Calculated properties

## monoclinic NbMoCr3C2 (space group Cm), uniaxial strain ∥ [001]: +2%, transverse dimensions constant
HSE06 results
energy relative to the unstrained cell: 4.847 meV/atom
uniaxial stress, positive in tension: 7.227 GPa

## triclinic C6H2B2Cl2O4 (space group P-1), external pressure of 2 GPa
rVV10 results
remark: doubtful
hole mass (harmonic mean over directions): 1.451 m_e

## ScCoF6 (space group R-3)
PET-OMat-S (machine-learned potential) results
remark: without LO-TO splitting
top optical phonon: 575 cm⁻¹

## KClF6 (space group R-3m), +1.6% biaxial strain in the (11-20) plane, other dimensions held
HSE06 results
remark: doubtful
mean electron mass: 1.80 electron masses

## tetragonal Mo4Ag (space group I4/m)
PET-OMat-S (machine-learned potential) results
bulk modulus: 200 GPa

## HfVSn2S8 (space group P3m1), spins alternating (0001) planes
HSE06+D3(BJ) results
remark: doubtful
theoretical band gap: 0.33 eV

## cubic CrRh3 (space group Pm-3m), (001)-plane biaxial strain: +1%
PBEsol results
density of states within about 0.2 eV of the Fermi level: 0.927 states/eV per atom
mean Fermi velocity: 4.893 10⁵ m/s
spin polarisation near the Fermi level: 38.64 %
largest spin moment on one atom: 1.719 μB
magnetocrystalline anisotropy (positive for an easy axis): -0.007 meV/atom
magnetocrystalline anisotropy per volume (positive for an easy axis): -0.085 MJ/m³

## HfZr4Zn5 (space group P4/mmm), +1.6% uniaxial strain along [100]
r2SCAN+SOC results
theoretical band gap: 0.00 eV

## monoclinic ZrTa2TiO8 (space group P2/m), external pressure of 7.5 GPa
SevenNet-l3i5 (machine-learned potential) results
volume: 11.7 Å³ per atom

## tetragonal Ru4Pd5 (space group I4/mmm)
SevenNet-l3i5 (machine-learned potential) results
lowest optical phonon at the zone centre (negative if imaginary): 80.51 cm⁻¹

## RhCo2Ir2Al5 (space group P4/mmm)
MACE-MPA-0 (machine-learned potential) results
lowest optical phonon at the zone centre (negative if imaginary): 71.51 cm⁻¹

## PtZn7Cd (space group Fmm2)
MACE-MPA-0 (machine-learned potential) results
energy of formation: -0.12 eV per atom